SbAsN2, freestanding sheet, biaxial in-plane strain ε = +2.25% / HSE06@PBE / ionization potential 5.4 eV
RbFeCl3 (P63/mmc, #194), -1% equibiaxial strain in (0001) / r²SCAN (remark: doubtful: the gap is so narrow that the bands may be crossed or inverted) / calculated bandgap energy 0.1 eV
LaPd2Ge2 (I4/mmm, #139) / DFT-LDA / V/N 19 Å³/atom
Al5N4As (I-4) / PET-MAD-S 1.6+D3(BJ) (machine-learned potential) / formation enthalpy -1.2 eV atom⁻¹
Mn2ReCSn (P4/mmm, #123) / MACE-MPA-0 (machine-learned potential) / second-order elastic constant C44 46.91 GPa / Poisson's ratio from the Hill-averaged bulk and shear moduli 0.294 / longitudinal acoustic velocity (polycrystalline average) 4.440 km s⁻¹ / polycrystalline shear wave velocity 2.400 km s⁻¹ / ΘD (elastic) 340.5 K
SnS2 (I-42d) / PBEsol+D3(BJ) / V/N 25 Å³/atom
BaCaZr2O6 (P4/mmm, #123), initialized in form 2 of P4/mmm / SevenNet-0 (machine-learned potential) / formation enthalpy -3.2 eV atom⁻¹
GaAlAsSb (P3m1, #156), keeping the GaAlPSb lattice / GGA-PBEsol / calculated bandgap energy 0.0 eV
Ti3SnO8 (C2/m, #12), +1.2% equibiaxial strain in (001) / DFT-LDA / calculated bandgap energy 1.6 eV
Ga3AlP3As (Cm, #8), +1% equibiaxial strain in (001) / r²SCAN / calculated direct band gap 1.682 eV
Ag2GaVTe4 (I-4, #82), ε_[001] = +2%, uniaxial / DFT-LDA / maximum local spin moment 1.789 μB / energy relative to the unstrained structure 0.882 meV per atom / uniaxial stress σ (positive in tension) 0.510 GPa
Mn3Fe3Si2 (P-6m2, #187) / PET-OMat-S (machine-learned potential) / VRH shear modulus G 67.17 GPa / VRH Young's modulus 177.4 GPa / second-order elastic constant C11 278.1 GPa / second-order elastic constant C12 149.7 GPa / second-order elastic constant C13 76.86 GPa / second-order elastic constant C33 323.8 GPa
Sr2CaTi3O9 (Cmmm, #65), ε_[010] = -1%, uniaxial / DFT-LDA / longest Ca–neighbour distance in the first coordination sphere 2.729 Å / average transverse strain 0.264 %
ZrN (P63/mmc, #194) / GGA-PBE (remark: without LO-TO splitting) / highest phonon wavenumber at q = 0 (without LO–TO splitting) 621 cm-1
Sr2InTaO6 (P4/mmm, #123) / r²SCAN (remark: doubtful) / effective mass of electrons 0.47 mₑ
KLiTa2O6 (Cmmm, #65) / GGA-PBEsol (remark: doubtful: it includes the strain energy of another functional's geometry) / formation enthalpy -2.9 eV atom⁻¹
Sn4GeSi3 (R3m, #160), -1% equibiaxial strain in (0001) / PET-OMat-S (machine-learned potential) / energy relative to the unstrained structure 1.149 meV per atom / mean in-plane stress σ∥ (positive = tensile) -0.638 GPa
InMnO3 (P63/mmc, #194), -1.6% equibiaxial strain in (0001) / PET-OMat-S (machine-learned potential) (remark: not the ground state) / V/N 12 Å³/atom
BN (P-6m2, #187), +3% equibiaxial strain in (0001) / vdW-DF / energy relative to the unstrained structure 49.21 meV per atom / mean in-plane stress σ∥ (positive = tensile) 25.76 GPa
ScIn2AlO6 (R3, #146) / GGA-PBEsol (remark: without LO-TO splitting) / highest phonon wavenumber at q = 0 (without LO–TO splitting) 631 cm-1
Cd2SnZnO4 (Amm2), at 4 GPa / PBE+D3(BJ) (remark: doubtful) / unit cell dimension a 4.337 Å / b-axis lattice constant 6.960 Å / c 7.049 Å / longest O–neighbour distance in the first coordination sphere 2.316 Å / change in cell volume -4.123 %
ScTlMo2O8 (P-3m1, #164), ε_[0001] = -2.4%, uniaxial / GGA-PBEsol / hole effective mass (harmonic mean over directions) 1.171 mₑ / energy relative to the unstrained structure 1.523 meV per atom / uniaxial stress σ (positive in tension) -0.859 GPa
cubic perovskite YAlO3, under an applied pressure of 10 GPa / HSE06@PBE / calculated direct band gap 5.398 eV
HfSTe, sheet / GGA-PBEsol (remark: doubtful) / near-Fermi-level density of states (DOS, window half-width ≈ 0.2 eV) 0.230 states/eV per atom